First-principles data

Compound, System, Functional, Remark, Energy measured from the monoclinic (P21/c) bulk and a reservoir of free H₂O at 0 K [meV per cation]
a free-standing (010) film of 4 cation layers cut from polar orthorhombic (Pca21) Hf0.5Zr0.5O2, "polar axis c, Hf and Zr in alternate planes, with 2 H2O taken up on each face per 27 Å² cell", LDA on r²SCAN+rVV10 geometries, not checked against measurements, -154.3